DFT results

Compound; Case; Method; Remark; Result
amorphous In-Ga-Zn oxide (In:Ga:Zn = 1:2:1); "Ga atom (bonded to 4 O; 3.60 Å from the defect) at an O vacancy (charge +2; the missing O was bonded to 1 In, 1 Ga and 1 Zn; nearest metals Zn at 2.1 Å, Ga at 2.7 Å, In at 2.9 Å, Zn at 3.4 Å and Ga at 3.5 Å)"; LAK on r²SCAN geometries; "such values missed their lab check; a learned potential made the glass; includes a lasting rearrangement of the glass"; quadrupole coupling C_Q of ⁷¹Ga 22.8 MHz
low-density amorphous InGaZnO4 (5.24 g/cm³); "Ga atom (neighbours O at 1.81, 1.83 and 1.83 Å; H at 1.64 Å; nearest metal Zn at 2.68 Å; 1.64 Å from the defect) at an O vacancy holding one H (charge +1; as H on metal; the missing O was bonded to 2 Ga and 1 Zn; nearest metals Ga at 1.8 Å, Ga at 1.9 Å, Zn at 2.6 Å, Zn at 3.0 Å and Zn at 3.2 Å)"; HSE06 on r²SCAN geometries; "such values missed their lab check; a learned potential made the glass; the sign means little, as η is near 1"; "quadrupole coupling C_Q of ⁷¹Ga -5.2 MHz; field-gradient asymmetry η 0.84"